TM predicts that RuHfSc4 (space group P4/mmm, No. 123) has a density of states within about 0.2 eV of the Fermi level of 1.012 states/eV per atom.
GGA-PBEsol gives Al3NiTi2 (space group R-3m, No. 166) a density of states within about 0.2 eV of the Fermi level of 1.062 states/eV per atom, a shear modulus (Hill average) of 96.49 GPa, a Young's modulus (Hill average) of 234.5 GPa, an elastic constant C11 of 264.7 GPa, an elastic constant C12 of 58.15 GPa and an elastic constant C13 of 79.47 GPa.
GGA-PBEsol gives Sn2Ag2Ba (space group I4/mmm, No. 139) ((100) in-plane biaxial strain of -0.75%) a density of states within about 0.2 eV of the Fermi level of 0.364 states/eV per atom, an energy relative to the unstrained cell of 1.114 meV/atom and a mean in-plane stress, positive in tension of -0.921 GPa.
r²SCAN predicts that Sc2TeS (space group R3m, No. 160) ((11-20) in-plane biaxial strain of -2%) (remark: doubtful: the average over energy may be far from the value at the Fermi level itself, and can even change the other way) has a density of states within about 0.2 eV of the Fermi level of 0.185 states/eV per atom.